Computed values

| compound | space group | case | theory | computed E_g (direct) [eV] |
|---|---|---|---|---|
| NaPSe2 | R-3m, rhombohedral | - | HSE06 | 1.478 |
| RaCd2Sb2 | P-3m1, trigonal | at p = 4 GPa | HSE06 | 0.727 |